First-principles data

Crystal, Symmetry, experiment, Functional, Result
BiTlF4, Pmc21, -, optB86b-vdW, net moment 0.00 μB per atom
Mn4Ta2O9, Cc, "Mn4Ta2O9 (hexagonal, Mn4Nb2O9 type, P-3c1): density = 6.81 g/cm³ (X-ray density)", r²SCAN, density 6.98 g/cm³; energy above competing phases 14 meV/atom; cohesive energy 6.13 eV/atom